First-principles data

Within r²SCAN, a crystalline Pt$_3$Nb/amorphous Al$_2$O$_3$ gate stack, with 2 O/nm² at the interface (remark: a learned potential made the glass) is found to have a work function of the parted electrode of 5.263 eV and a unrelaxed work of separation of 2.444 J/m².

Within r²SCAN, a crystalline Mo$_3$ZrN$_4$/amorphous HfO$_2$ gate stack, with 4.5 O/nm² at the interface (remark: a learned potential made the glass) is found to have a work function of the parted electrode of 5.720 eV.